Computed values

Within DFT-HSE06, Mg₂HgHf₃Ti₃Ag₃ (Cmm2, No. 35) is found to have a theoretical band gap E_g of 0.00 eV.

Ge₃SnSiC₃ (Cm, No. 8) was studied in DFT-HSE06, where its theoretical band gap E_g equals 0.62 eV.

a CaHgSn(112̄0) slab (P6₃mc, No. 186) (film 9.6 angstroms in thickness) was studied in DFT-r2SCAN, where its theoretical band gap E_g equals 0.15 eV.

Within DFT-r2SCAN, the (11-20) surface of Sc4IrCu2In (R-3m) (4.6 Å film) is found to have a theoretical band gap E_g of 0.00 eV.

A thin film exposing the (010) face of Ca₂AlSi (with a thickness of about 11 Å, orientation given in the ordered crystal's own axes) was studied in DFT (LDA), where its theoretical band gap E_g equals 0.00 eV.

Within DFT (LDA), a ZrTi₂WN₂(010) slab (Amm2, No. 38) (film 13.8 angstroms in thickness) is found to have a theoretical band gap E_g of 0.00 eV.

Within DFT-HSE06, Cu2BiSbS2F4 (Amm2) is found to have a theoretical band gap E_g of 3.16 eV.

MgSbSe₂I (C2/m, No. 12) was studied in DFT-HSE06, where its theoretical band gap E_g equals 1.93 eV.

Within DFT (LDA), ScIn₂AlN₄ (Pm, No. 6) is found to have a theoretical band gap E_g of 1.31 eV.

Within DFT-PBEsol, a Ti₄MnRh₃(110) slab (P4/mmm, No. 123) (film 6.3 angstroms in thickness) is found to have a theoretical band gap E_g of 0.00 eV.

Within DFT-HSE06, a GaAlB₂P₄(010) slab (Cm, No. 8) (film 7.0 angstroms in thickness) is found to have a theoretical band gap E_g of 1.41 eV.

Within DFT-HSE06, a La₂InGa(110) slab (Fm3̄m, No. 225) (film 8.1 angstroms in thickness) is found to have a theoretical band gap E_g of 0.00 eV.

Within MN12-SX, Cu4Mg2SiGeSe8 (Amm2) is found to have a theoretical band gap E_g of 1.35 eV.

a TiNb₂Si₆(001) slab (C222, No. 21) (film 13.1 angstroms in thickness) was studied in DFT-r2SCAN, where its theoretical band gap E_g equals 0.00 eV.

Within TM, an Au₄In(100) slab (I4/m, No. 87) (film 9.9 angstroms in thickness) is found to have a theoretical band gap E_g of 0.00 eV.

an InAl₄P₂As₃(010) slab (Cm, No. 8) (film 4.0 angstroms in thickness) was studied in HISS, where its theoretical band gap E_g equals 2.98 eV.

KZnAsO4 (C2) was studied in DD-RSH-CAM, where its theoretical band gap E_g equals 7.93 eV.

an Y₂GaTe(101̄0) slab (R3̄m, No. 166) (film 9.3 angstroms in thickness) was studied in DFT-HSE06, where its theoretical band gap E_g equals 0.00 eV.

Within WC, BaAg2Zn2 (I4/mmm) is found to have a theoretical band gap E_g of 0.00 eV.

The (11-20) surface of SrCaNI (R-3m) (5.8 Å film) was studied in DFT-HSE06, where its theoretical band gap E_g equals 1.21 eV.

Ag2CdGeSTe3 (Cm) was studied in DFT-PBEsol (remark: doubtful: the gap is so narrow that the bands may be crossed or inverted), where its theoretical band gap E_g equals 0.11 eV.

The (010) surface of In3Ga2As3Sb2 (Imm2) (4.3 Å film) was studied in r²SCAN+D3(BJ), where its theoretical band gap E_g equals 0.62 eV.

Ta2W3Mo4 (P-3m1) was studied in DFT-HSE06, where its theoretical band gap E_g equals 0.00 eV.

an Al₃B₂P₄As(010) slab (Cm, No. 8) (film 3.6 angstroms in thickness) was studied in DFT-HSE06, where its theoretical band gap E_g equals 2.38 eV.